Si dangling bond back-bonded to three O atoms near the SiO2/Si(001) interface, 3.1 Å into the amorphous SiO2 from interface 1, total charge 0, reaction: Si-Cl + H2O → Si-OH + HCl by HSE (remark: one path at one site in one model; the top is that of the reactants' approach, before the bond breaks; not checked against measurements) => energy of the transition state relative to the neutral passivated site alone and H2O in the gas 0.74 eV
an As dangling bond (backed by two Ga) near the interface of Al2O3 on As-terminated GaAs(001), 0.7 Å into the GaAs from interface 1, the upper As-terminated (001) face of GaAs against Al2O3, total charge 0, reaction: among the atoms of As-H + H2O, a step that breaks As-H and O-H and forms As-As, Al-O and H-H by HSE (remark: one path at one site in one model; a more direct path may be much lower; not checked against measurements) => energy of the transition state relative to the neutral passivated site alone and H2O in the gas 0.18 eV
a Ga dangling bond (backed by three N) near the interface of SiO2 on the polar faces of Al0.25Ga0.75N, 0.6 Å into the Al0.25Ga0.75N from interface 1, the metal face, (0001), of Al0.25Ga0.75N against SiO2, total charge 0, reaction: among the atoms of Ga-H + H2O, a step that breaks Ga-H, Ga-O and O-H and forms Al-O, Ga-O and H-H by HISS (remark: one path at one site in one model; a more direct path may be much lower; may include a change elsewhere in the stack; not checked against measurements) => energy of the transition state relative to the neutral passivated site alone and H2O in the gas -0.16 eV